InGaZnO4 (amorphous), O atom (bonded to 1 In, 1 Ga and 2 Zn; 3.10 Å from the defect) at interstitial H (charge +1; as a hydroxyl; nearest metals Zn at 2.3 Å, Zn at 2.3 Å, Zn at 2.6 Å, Zn at 2.6 Å and In at 2.8 Å) by r²SCAN (remark: such values missed their lab check; a learned potential made the glass) -> ¹⁷O quadrupolar coupling constant C_Q 3.91 MHz, ηQ 0.17